We ran r2SCAN+rVV10 on a top Al atom (originally bonded to 3 O) carrying 2 OiPr (the surface has 2 H on its O atoms) on bare α-Al2O3(0001) (1.37 nm² cell) and found that its atomic charge of Al from Bader analysis is 2.58 e, its total Bader charge on the ligands is -1.73 e, its outward displacement of the Al atom is 0.96 Å, its shortest bond distance from the Al atom to the surface is 1.78 Å and its residual coordination number of the Al atom to the surface is 3.
We ran r2SCAN on an H atom (neighbours Zn at 1.77 Å (which has 4 O), In at 1.84 Å (4 O); nearest O at 2.38 and 2.39 Å) at an O vacancy holding one H (charge 0; as H on metal; the missing O was bonded to 2 In and 2 Zn; nearest metals In at 2.0 Å, Zn at 2.1 Å, In at 2.2 Å, Zn at 2.3 Å and Zn at 3.0 Å) in amorphous oxide of In and Zn in the atomic ratio 1:1 (remark: not checked against measurements; a learned potential made the glass; it may ionize in a larger cell; this form is never the stable one in HSE06) and found that its Fermi contact term of the ¹H hyperfine interaction is 22.8 MHz, its ¹H A-tensor principal value (smallest by absolute value) is 21.9 MHz, its middle eigenvalue of the ¹H hyperfine matrix (ordered by magnitude) is 22.3 MHz and its A_max(¹H) (hyperfine principal value of largest magnitude) is 24.2 MHz.
When Mo(PF₂)₂(PF₃)* dissociation into Mo(PF₂)(PF₃)* and PF₂* on Mo(110) is calculated with rev-vdW-DF2 (remark: this method missed its lab check; a ligand is bound by another atom than usual; further bonds break past the saddle), the forward barrier E_a,fwd, referenced to the adsorbed reactant is 0.67 eV.
When (202̄1)[12̄10] symmetric tilt grain boundary in hcp Os is calculated with r2SCAN (remark: not checked against measurements), the work of separation, W_sep is 6.41 J m-2.
When the reaction Ir(Me-amd)(CO)2* + H* → Ir(CO)2* + HMe-amd* on Ir(111) (HMe-amd: N,N'-dimethylacetamidine, Me-amd: N,N'-dimethylacetamidinate) is calculated with rev-vdW-DF2 (remark: DFT didn't follow the whole path), the Ir–N distance in the transition state, breaking bond is 2.15 Å, the N-H bond length in the transition state (forming bond) is 2.60 Å, the absolute value of the transition-state imaginary frequency, frozen slab is 119 cm-1, the net Bader charge on the adsorbate in the activated complex is -0.10 e and the ΔZPE‡ (forward) is 0.04 eV.
We ran r2SCAN on r2SCAN+rVV10 geometries on Mg on the Al site at the 180° domain boundary on the (101̄0) plane in wurtzite AlN (zigzag wall with the IDB* structure, biaxial strain ⊥ c = -2%, q = -1, wall area 92 Å²/defect) (remark: not checked against measurements; a deeper place may be missing; uncorrected for its images' field, which can attract the wall) and found that its defect–wall interaction energy, with attraction counted as positive is 0.052 eV.
When the point defect Siᵢ in monoclinic WO₃ (tungstia) in P2₁/c, #14 (best-case growth conditions for incorporation, μ_Si = -4.45 eV with the elemental standard state as zero) is calculated with r2SCAN with HSE06 band edges + a hydrogenic model with r2SCAN's band mass (remark: a lower state may be missing; not checked against measurements), the E_f(q = +3, E_F = E_VBM) is -5.46 eV, the E_f(q = +2, E_F = E_VBM) is -2.47 eV, the E_f(q = +1, E_F = E_VBM) is 0.58 eV and the E_f(q = 0, E_F = E_VBM) is 3.68 eV.
We ran r2SCAN on HSE06 geometries on the point defect Moᵢ in monoclinic hafnium(IV) oxide in P2₁/c, #14 (charge -1, spin 1/2, about C1 symmetry, nucleus: Hf with 7 O at 2.03 to 2.26 Å, 3.59 Å from the atom with the most spin) and found that its N↑ − N↓ in the atom's Voronoi cell is 0.005 electrons.
When gaseous SrF2⁻ (doublet, anion of: strontium difluoride) is calculated with ωB97X-D3(BJ), the net atomic charge of strontium in the Hirshfeld scheme is 0.09 e, the Hirshfeld net atomic charge on each fluorine is -0.54 e, the Hirshfeld spin population on the Sr atom is 0.99 and the Hirshfeld spin density on each fluorine atom is 0.01.
We ran HSE06 on the point defect Cu_Ge in rutile germanium(IV) oxide in P4₂/mnm, #136 (charge -1, spin 1, about D2h symmetry, nucleus: O with 3 Ge at 1.87 to 1.91 Å, 4.43 Å from the atom with the most spin, mean of 8 alike) and found that its oxygen-17 hyperfine interaction tensor eigenvalue closest to zero is -0.15 MHz, its oxygen-17 hyperfine interaction tensor eigenvalue with the middle absolute value is -0.20 MHz, its oxygen-17 hyperfine interaction tensor eigenvalue farthest from zero is -2.13 MHz and its core contribution to the ¹⁷O Fermi contact term is 0.43 MHz.
When an M-phase (P21/c) ZrO₂ (1̄11) film with 3 layers of metal ions and vacuum on both sides (adsorbate density 4 H₂O/44 Å² on each face) is calculated with r2SCAN+rVV10 (remark: not checked against measurements; some molecules are loosely bound and turn easily; sensitive to the arrangement of H), the average cation Bader charge in cation layer 1 (counted from the surface with the higher vacuum level) is 2.67 e, the average cation Bader charge in cation layer 2 (counted from the surface with the higher vacuum level) is 2.67 e and the average cation Bader charge in cation layer 3 (counted from the surface with the higher vacuum level) is 2.68 e.
We ran LAK on r2SCAN geometries on an O atom (bonded to 1 In and 3 Zn; to 1 Ga and 2 Zn without the defect; 2.50 Å from the defect) at interstitial H (charge -1; as H on metal; nearest metals Ga at 1.6 Å, Zn at 1.8 Å, Zn at 2.9 Å, Ga at 3.1 Å and Zn at 3.5 Å) in InGaZnO₄ with an amorphous structure (remark: such values missed their lab check; a learned potential made the glass; usually not the lowest form at this charge; includes a lasting rearrangement of the glass; the sign means little, as η is near 1) and found that its ¹⁷O quadrupolar coupling constant C_Q is -2.66 MHz.
We ran PBEsol on perovskite SrSnO3 ((001) film at +1% biaxial strain, space group Pnma) (remark: not checked against measurements) and found that its ΔE_strain relative to the unstrained structure is 10.3 meV per formula unit and its mean in-plane stress σ_∥ (tension positive) is 2.6 GPa.
We ran rev-vdW-DF2 on a stack of two antiparallel PtSe₂ monolayers slipping from the AbC AcB to the AbC BaC stacking sequence (stacking order: bottom → top, anions: uppercase) (remark: not checked against measurements) and found that its lattice constant a (taken from the isolated layer and kept fixed) is 3.713 Å, its change in the vacuum-to-vacuum electric potential difference, top minus bottom is -170.0 mV, its 2D ferroelectric polarization (half the magnitude of the out-of-plane dipole change per area on switching) is 0.753 pC/m, its single-layer 2D elastic constant C11 is 71.7 N/m and its single-layer 2D elastic constant C12 is 19.9 N/m.
When the gas-phase dissociative ionization e⁻ + IMe → C5H7N2 (SMILES [CH2]n1[c-][n+](C)cc1) + H⁺ + 2 e⁻ (parent molecule: 1,3-dimethylimidazol-2-ylidene) is calculated with CCSD(T)//ωB97X-D3(BJ), the 0 K thermochemical threshold energy is 17.66 eV.
We ran r2SCAN+rVV10 on the reaction Si-CH3 + H2O → Si-OH + CH4 of one molecule with one Si-CH3 bond in amorphous SiC:H with a hydrogen content of 42 at.% (simulation cell Si₄₀C₄₄H₆₀) (at one 1.88 Å bond picked for a low transition state, with the attacked Si bonded to 2 C and 2 Si, and the leaving C to 3 H and 1 Si at angles of 108°, 109° and 114° to the bond) (remark: the glass is a bond-switching model) and found that its zero-point vibrational energy correction for the pre-reactive complex with respect to the separated molecule and glass is 0.05 eV, its transition-state ΔZPE with respect to the free molecule and the bare glass is -0.05 eV and its zero-point contribution to the reaction energy (referenced to the isolated molecule and the empty glass, by-product in the gas phase) is 0.01 eV.